## monoclinic Cs<sub>2</sub>RbGaF<sub>6</sub> (No. 12)
HSE results
remark: doubtful: it includes the strain energy of another functional's geometry
energy relative to the composition-weighted average of Rb<sub>3</sub>GaF<sub>6</sub> and Cs<sub>3</sub>GaF<sub>6</sub> in their P-1 forms: -20.65 meV/atom